DFT results

RbCuPaSe<sub>3</sub> (space group Cmcm) by r2SCAN+rVV10 -> electrons per atom (filled shells, Rb 4p) 6.0, band centre from the valence band top (filled shells, Rb 4p) -11.86 eV, electrons per atom (filled shells, Cu 3d) 9.7, band centre from the valence band top (filled shells, Cu 3d) -2.77 eV, electrons per atom (filled shells, Pa 6d) 2.5, electrons per atom (filled shells, Pa 5f) 1.9